DFT results

Task: estimate the r²SCAN+U result for TlWF6 (space group P-1).
Answer: site moments (W) 0.44 μB

Q: What does DFT-HSE06 give for CuNiF5 (space group Immm)?
A: The calculated least direct gap is 2.57 eV.

Q: What does r²SCAN+U give for NaCuNiF6 (space group P-31c)?
A: The electrons per atom (filled shells, Cu 3d) is 8.7, the band centre from the valence band top (filled shells, Cu 3d) is -5.31 eV, the electrons per atom (filled shells, Ni 3d) is 8.1, the band centre from the valence band top (filled shells, Ni 3d) is -1.35 eV, the electrons per atom (filled shells, F 2p) is 5.7 and the band centre from the valence band top (filled shells, F 2p) is -2.64 eV.

Task: estimate the DFT-r2SCAN result for ZnPb<sub>3</sub>Sr<sub>5</sub>O<sub>12</sub> (space group P-62m).
Answer: nearest neighbours (Zn–O) 1.85 Å, nearest neighbours (Pb–O) 2.10 Å and nearest neighbours (Sr–O) 2.39 Å